PBEsol+D3 run on Te in P3121, +2.4% [0001] uniaxial strain, lateral dimensions fixed (remark: doubtful: it relaxed to a cell whose proportions differ from the given one's by over 8%) finished: energy relative to the unstrained cell = 4.869 meV/atom, uniaxial stress, positive in tension = 2.287 GPa
DFT (r2SCAN) run on GeO2 in C2/m, uniaxially strained by +0.5% along [001] finished: energy relative to the unstrained cell = 0.035 meV/atom, uniaxial stress, positive in tension = 0.112 GPa
PET-OMAD-S (machine-learned potential) run on V3Mo4 in I4/mmm, -1.5% biaxial strain in the (110) plane finished: energy relative to the unstrained cell = 5.475 meV/atom, mean in-plane stress, positive in tension = -4.280 GPa
MACE-MPA-0 (machine-learned potential) run on CuGaTi2O6 in R3, -2.4% equibiaxial strain in (10-10) finished: energy relative to the unstrained cell = 9.981 meV/atom, mean in-plane stress, positive in tension = -6.358 GPa
MACE-MPA-0 (machine-learned potential) run on Co2Pt2Cu3 in C2/m, (001) plane strained biaxially by +1.5%, remaining dimensions unchanged finished: energy relative to the unstrained cell = 7.042 meV/atom, mean in-plane stress, positive in tension = 5.522 GPa
SevenNet-0 (machine-learned potential) run on In6AlSb7 in R3m, uniaxially strained by +0.75% along [1-100] finished: energy relative to the unstrained cell = 0.235 meV/atom, uniaxial stress, positive in tension = 0.283 GPa
SCAN+rVV10 run on ZrTaRu2 in P4/mmm, uniaxially strained by +2.4% along [100] (remark: doubtful) finished: energy relative to the unstrained cell = 9.764 meV/atom
EAM (force field) run on hcp Ru, -0.8% equibiaxial strain in (0001) finished: energy relative to the unstrained cell = 3.922 meV/atom, mean in-plane stress, positive in tension = -6.072 GPa
PET-OMAD-S (machine-learned potential) run on V2O5 in Pbam, +1.5% shear strain between [010] and [001] finished: energy relative to the unstrained cell = 0.336 meV/atom, shear stress = 0.498 GPa
DFT (PBEsol) run on Ge4SiC5 in Cm, uniaxially strained by +0.5% along [010] finished: energy relative to the unstrained cell = 0.233 meV/atom, uniaxial stress, positive in tension = 1.284 GPa
DFT (PBEsol) run on HfVMo2N4 in P3m1, -0.5% equibiaxial strain in (0001) finished: energy relative to the unstrained cell = 1.023 meV/atom, mean in-plane stress, positive in tension = -3.181 GPa
DFT (r2SCAN) run on Mg2ZnAs2 in Ibam, +3% [001] uniaxial strain, lateral dimensions fixed finished: energy relative to the unstrained cell = 4.408 meV/atom, uniaxial stress, positive in tension = 2.335 GPa